1. densified SiO₂ glass, one HF molecule, closest guest–host pair H···O at 1.38 Å, in one cell's bottleneck, bounded by a ring of 6 Si plus 6 O and centred 1.8 Å from the nearest atom of the glass without the guest: r2SCAN+rVV10 (remark: not checked against measurements; the glass is a bond-switching model) activation energy of permeability (peak of the lowest-barrier path across the glass, gas-phase reference) 1.01 eV, diffusion barrier (highest point on the lowest-barrier path through the glass, relative to the lowest-energy site) 1.50 eV, ZPE correction to the permeation barrier 0.10 eV
2. porous methylated silica glass (SiCOH) containing two CH3 groups per three Si (modeled by Si₂₇C₁₈O₄₅H₅₄), one H2 molecule, diffusion bottleneck in a single cell, its center 1.94 Å from the closest atom of the guest-free glass, closest contact d(H···H) = 2.32 Å: r2SCAN on r2SCAN+rVV10 geometries (remark: not checked against measurements; the glass is a bond-switching model; one of the path's saddles is unconfirmed, so the barrier may be too low) activation energy of permeability (peak of the lowest-barrier path across the glass, gas-phase reference) 0.07 eV, diffusion barrier (highest point on the lowest-barrier path through the glass, relative to the lowest-energy site) 0.10 eV
3. OSG (SiCOH) with one methyl group per Si atom (modeled as Si₂₂C₂₂O₃₃H₆₆), one He atom, passing through the bottleneck of one cell (ring of 14 Si and 14 O), centred 1.59 Å from the nearest atom of the undeformed glass, tightest contact He to H at 2.17 Å: r2SCAN on r2SCAN+rVV10 geometries (remark: not checked against measurements; the glass is a bond-switching model) activation energy of permeability (peak of the lowest-barrier path across the glass, gas-phase reference) 0.27 eV, diffusion barrier (highest point on the lowest-barrier path through the glass, relative to the lowest-energy site) 0.26 eV
4. amorphous SiO₂ containing one OH for every six silicon atoms (simulated as Si₃₆O₇₅H₆), one Xe atom, closest guest–host pair Xe···O at 2.88 Å, in one cell's bottleneck, bounded by a ring of 10 Si plus 10 O and centred 2.01 Å from the nearest atom of the glass without the guest: r2SCAN+rVV10 (remark: not checked against measurements; the glass is a bond-switching model) activation energy of permeability (peak of the lowest-barrier path across the glass, gas-phase reference) 1.79 eV, diffusion barrier (highest point on the lowest-barrier path through the glass, relative to the lowest-energy site) 2.21 eV, ZPE correction to the permeation barrier 0.01 eV
5. amorphous SiOCN with 11% H (modelled as Si40O40N18C10H14), one CO molecule, at one cell's bottleneck, in a ring of 11 Si, 1 C, 3 N and 7 O atoms, centred 2.24 Å from the nearest atom of the undisturbed glass, closest contact C to H 2.34 Å: rev-vdW-DF2 on r2SCAN+rVV10 geometries (remark: not checked against measurements; the glass is a bond-switching model; for the intact gas, which may also react with the glass) activation energy of permeability (peak of the lowest-barrier path across the glass, gas-phase reference) 0.24 eV, diffusion barrier (highest point on the lowest-barrier path through the glass, relative to the lowest-energy site) 0.58 eV
6. organosilicate glass (SiCOH) with CH2 as a quarter of its bridges (modelled as Si32C16O48H32), one CH4 molecule, at one cell's bottleneck, in a ring of 11 Si, 5 C and 6 O atoms, centred 1.43 Å from the nearest atom of the undisturbed glass, closest contact H to H 1.79 Å: r2SCAN on r2SCAN+rVV10 geometries (remark: not checked against measurements; the glass is a bond-switching model) activation energy of permeability (peak of the lowest-barrier path across the glass, gas-phase reference) 1.56 eV, diffusion barrier (highest point on the lowest-barrier path through the glass, relative to the lowest-energy site) 1.67 eV
7. phosphosilicate glass with one P to eight Si (modelled as Si32P4O74), one Xe atom, at one cell's bottleneck, in a ring of 9 Si, 1 P and 10 O atoms, centred 2.3 Å from the nearest atom of the undisturbed glass, closest contact Xe to O 2.79 Å: PBE0-D3(BJ) on r2SCAN+rVV10 geometries (remark: not checked against measurements; the glass is a bond-switching model) activation energy of permeability (peak of the lowest-barrier path across the glass, gas-phase reference) 2.30 eV, diffusion barrier (highest point on the lowest-barrier path through the glass, relative to the lowest-energy site) 2.61 eV
8. a-SiCN:H (21 at.% H, Si₄₆N₃₂C₂₆H₂₈), one triplet O2 molecule, one cell's bottleneck, ring composition 8 Si, 4 C, 4 N, center 1.68 Å from the nearest unperturbed host atom, shortest guest–host distance 1.87 Å (O–H): r2SCAN+rVV10 (remark: not checked against measurements; the glass is a bond-switching model; the search can miss sites where the gas takes an electron or reacts; for the intact gas, which may also react with the glass) activation energy of permeability (peak of the lowest-barrier path across the glass, gas-phase reference) 1.14 eV, diffusion barrier (highest point on the lowest-barrier path through the glass, relative to the lowest-energy site) 1.47 eV, ZPE correction to the permeation barrier 0.04 eV
9. BPSG with an atomic ratio B:P:Si = 3:2:14 (modeled as Si₂₈B₆P₄O₇₅), one NH3 molecule: r2SCAN+rVV10 (remark: not checked against measurements; the glass is a bond-switching model; in some cells a lower path may be missing, or the barrier is only a lower bound for its path) median E_a for permeation (highest transition state on the easiest route through the glass vs. the free gas, n = 5 cells) 0.36 eV, ZPE-corrected permeation barrier (highest point on the lowest-barrier path through the glass, relative to the free gas, median of 5 cells) 0.47 eV